Within vdW-DF-cx, a neutral missing As atom (site 2 of 3) in Al₆As₅Sb in C222, #21 (24-atom host supercell, chemical potentials taken from the elemental phases) (remark: doubtful: it includes the strain energy of another functional's geometry) is found to have an E_f of 3.57 eV. Within DFT (r2SCAN), Mn substituting for Ir (4-fold site) in La2Ir3CuP4 in C222 (1 in 9) is found to have a D(E) averaged from about 0.4 eV below to about 0.4 eV above EF of 0.343 states/eV per atom, a spin polarization near EF of -2.25 %, a net spin magnetisation per cell of 4.15 μ_B and a highest spin magnetic moment among all atomic sites of 3.858 μ_B. Within PET-OMAD-S+D3(BJ) (machine-learned potential), Mg₆SeS₅ in Pm, #6 is found to have a V/N of 22.4 Å³ per atom. Ca₃PbAg₄Bi₄ in Cm, #8 was studied in MACE-MPA-0 (machine-learned potential), where its Hill shear modulus equals 13.36 GPa, its Young's modulus (Voigt–Reuss–Hill average) equals 35.83 GPa, its maximum phonon frequency at Γ (simulation cell) equals 148.1 cm-1, its ΔH_mix relative to CaAgBi (P63mc) and PbAgBi (P63mc) equals 12.63 meV per atom, its νH equals 0.341 and its longitudinal sound speed in the polycrystalline material equals 2.631 km s⁻¹. Within HISS, a (112̄0)-oriented surface of LaCo₂ in P6/mmm, #191 (3.9 Å thick film) (remark: doubtful: it includes the strain energy of another functional's geometry) is found to have a γ_surf of 0.74 J m-2. Within hybrid DFT (HSE06), TiCr₂MnO₈ in Cm, #8 is found to have a direction-averaged hole mass mh (harmonic mean) of 4.194 m0, a highest spin magnetic moment among all atomic sites of 2.628 μ_B and a ΔH_mix relative to Cr₃MnO₈ (Cm) and Ti₃MnO₈ (Cm) of -0.444 meV per atom. Within DFT-LDA, the (11-20) surface of InBiTe2 in R3m (13.1 Å film) is found to have an electron affinity (EA) of 4.07 eV. Within DFT (PBEsol), Sn-site Al (site 1 of 3) in Fe₅Sn₇ in I4mm, #107 (1-in-21 replacement) is found to have a D(E) averaged from about 0.4 eV below to about 0.4 eV above EF of 0.741 states/eV per atom, a spin polarization near EF of -42.23 %, a net spin magnetisation per cell of 20.67 μ_B and a highest spin magnetic moment among all atomic sites of 1.906 μ_B.